Calculated properties

formula & system & functional & remark & F binding energy, positive when bound, referenced to 2 separate F_i 7.0 Å into a-InGaZn4O7, E_F at the CBM of a-InGaZn4O7 [eV] \\
\hline
V_O + 2 F near the a-Al2O3/a-InGaZn4O7 interface & 6.4 Å into the amorphous InGaZn4O7 from interface 1 & HSE06 & one site in one model; not checked against measurements & 0.70 \\